DFT results

Task: estimate the DFT-LDA result for ordered YSb0.5As0.5 (space group P4/mmm, #123).
Answer: shear modulus (Hill average) 47.50 GPa, Young's modulus (Hill average) 118.2 GPa, highest zone-centre vibration of the computed cell 213.3 cm⁻¹, energy of mixing from YSb and YAs in the Fm-3m structure 58.05 meV/atom, Poisson's ratio (Hill average) 0.244 and longitudinal speed of sound in a polycrystal 4.809 km/s